First-principles data

Crystal; Symmetry; Case; Functional; Remark; Result
ZnO; -; gold atom occupying a zinc lattice site, M_tot = 0 μ_B at q = +1, M_tot = 1 μ_B at q = 0; r2SCAN; this method missed its lab check; "transition level above valence band (+1/0) 0.05 eV; transition level below conduction band (+1/0) 1.20 eV"
C6H6(ads) on the mixed Si–Ti termination of C54-TiSi2(131) (unit cell edges a < b < c); -; -; detailed balance with unit sticking on r²SCAN+rVV10//rev-vdW-DF2; the same calculation in rev-vdW-DF2 missed its lab check on binding energies; "log10 of the desorption rate constant in s⁻¹ (200 °C) 1.9; log10 of the desorption rate constant in s⁻¹ (300 °C) 4.4; log10 of the desorption rate constant in s⁻¹ (400 °C) 6.2"
Ti2N; P42/mnm; In migration by the vacancy mechanism, on Ti's site, paired with a vacancy of Ti; PBEsol on r²SCAN geometries; "not checked against measurements; activation energies built on it missed their lab check"; "migration barrier (along [001]) 2.43 eV; upper bound on the migration barrier (in all three dimensions) 3.04 eV; top of the highest hop in which the guest moves (above the lowest guest-vacancy pair) 0.67 eV"
gamma-InSe; -; lithium interstitial; HSE06; "a lower state may be missing; this method missed its lab check"; "highest stable charge 1 e; lowest stable charge 0.00 e"
hydroxylated rutile SnO2(110), with 4.7 terminal OH and 4.7 bridging OH per nm²; -; "reaction O-InEt2* + H2O → O-InEt(OH)* + C2H6 (co-reactant's ligand exchange; following O-H* + InEt3 → O-InEt2* + C2H6; the grafted In is bonded to one O and one OH of the surface), 1.29 nm² cell"; HSE06-D3(BJ)//r²SCAN+rVV10; "r2SCAN+rVV10 missed its lab check on barriers; a higher saddle may lie on the way; sensitive to the slab's thickness"; "activation barrier (from the adsorbed state) 1.07 eV; transition-state energy (relative to the separated reactants) 0.31 eV; reverse barrier (from an intermediate) 1.83 eV"
AlTi2C; P6_3/mmc; MAX-phase structure under uniaxial tensile stress along [10-10], lateral and shear stresses relaxed to zero; r2SCAN; -; Young's modulus (at small strain) 303 GPa
α-cristobalite SiO2(101) surface with 4.9 single silanol groups per nm²; -; band of the Si-O stretch of O bonded to Mg and Si (one mode per cell) at the reacting site after the step Mg-O-H* + Hf(NMe2)4 → Mg-O-Hf(NMe2)3* + HNMe2 (earlier: MgCp2 binds at O-H and loses Cp as CpH, then H2O replaces the grafted group's Cp with OH, releasing CpH), simulation cell of 1.6 nm²; PBEsol; "not checked against measurements; the product may have lower forms"; infrared intensity (per cell, field normal to the surface) 180 km/mol
fluorinated monoclinic ZrO2(001), with 7.5 bridging F per nm², after replacing 3.7 O per nm² by 2 F each; -; 1.07 nm² cell; RPBE//r²SCAN+rVV10; -; shift of the vacuum level from the unmodified surface (against the potential deep in the slab) 1.27 eV
solid Sc(thd)3; -; molecular solid, space group C2/c, 4 f.u. per primitive cell, ordered approximation to the disordered crystal; r²SCAN+rVV10//rev-vdW-DF2; the same calculation in rev-vdW-DF2 missed its lab check on differences between like compounds; "static sublimation energy (no vibrations) 162.8 kJ/mol; sublimation enthalpy at 298 K 160.2 kJ/mol"
bixbyite In2O3; Ia-3; Al on In's site next to W on In's site, charge +3, C1 symmetry, local vibrational mode: the only one found about its light atoms, mainly a stretch of O-Al; r2SCAN; its lab check passed, but had no case like this; isotope shift of the harmonic wavenumber (¹⁸O in place of ¹⁶O at an O 1.82 Å from the defect's Al) -15.6 cm-1
reaction Ir(acac)(CO)2* + O* → Ir(CO)2* + CH3C(O)2CHC(CH3)O* on Ir(111) precovered with 5.0 O per nm²; -; 1.61 nm² cell, acac: acetylacetonate; optB88-vdW//rev-vdW-DF2; "the same calculation in rev-vdW-DF2 missed its lab check on clean surfaces' barriers; the barrier may be too high, as the path starts above the reactants' lowest state; the clean surface's value is doubtful; only an estimate, as no saddle converged; the clean surface's cell may differ in width; it binds differently on the clean surface"; energy of the transition state less that on the clean surface, both relative to the gas 0.72 eV
beta-Ga2O3; C2/m; carbon atom occupying an oxygen lattice site complexed with an iron atom occupying a gallium lattice site, charge +3, spin 2, on the Ga site with 6 O at a mean 2.00 Å and the O site with 3 Ga at a mean 1.87 Å, about Cs symmetry, nucleus: O with 1 C at 1.29 Å and 1 Ga at 1.96 Å, 2.71 Å from the atom with the most spin, mean of 2 alike; DD-PBE0 on HSE06 geometries; -; "isotropic ¹⁷O hyperfine coupling a -2.78 MHz; axial ¹⁷O hyperfine coupling b (A∥ = a + 2b) -1.28 MHz; net spin on the atom (in its Voronoi cell) 0.022 electrons"